First-principles data

r2SCAN meta-GGA gives ZnPbHg6Se8 [Pm] a median energy of optical transitions of 3.489 eV.
r2SCAN0 gives C7H8Cl2O4 [C2] a calculated minimum direct band gap of 6.425 eV.